DFT results

## surface reaction N(CH3)2(ads) + CH3OH(ads) → HN(CH3)2(ads) + CH3O(ads) on Mo(111)
RPBE//rev-vdW-DF2 results
reaction barrier referenced to the separately adsorbed reactants: 0.08 eV

## the reaction Rh(Cp)* + O* → Rh* + cyclo[CH(O)CHCHCHCH]* on Rh(111)
optB88-vdW//rev-vdW-DF2 results
remark: the same calculation in rev-vdW-DF2 missed its lab check; the saddle is only one stage's, and another may be higher; DFT didn't follow the whole path
reaction barrier referenced to the separately adsorbed reactants: 2.24 eV

## cyclo[CCCH2CH2CCCH2CH2]* + O* → cyclo[CCCH2CH2CCCH2CH]* + OH* on Ir(211)
rev-vdW-DF2 results
remark: this method missed its lab check
reaction barrier referenced to the separately adsorbed reactants: 1.60 eV

## conversion of adsorbed CHCHCHCO and adsorbed oxygen into adsorbed CCHCHCO and adsorbed OH on Ru(0001)
r2SCAN+rVV10//rev-vdW-DF2 results
remark: the same calculation in rev-vdW-DF2 missed its lab check
reaction barrier referenced to the separately adsorbed reactants: 1.60 eV